Simulation summary

bond scission AlCl3* → AlCl2* + Cl* on Al/Ni-terminated NiAl(110) bearing 2.4 coadsorbed dimethylaminopropoxide (dmap) per nm², 1.64 nm² cell, dmap: 1-dimethylamino-2-propoxide by rev-vdW-DF2 (remark: the layer has a lower arrangement that the search missed; the saddle has no imaginary mode on a rigid slab; the layer rearranges into a higher form than its reference, and a lower one may exist) -> Al-Cl distance in the transition state (breaking bond) 2.98 Å, net Bader charge on the adsorbate in the transition state -0.18 e, zero-point correction to the forward barrier -0.01 eV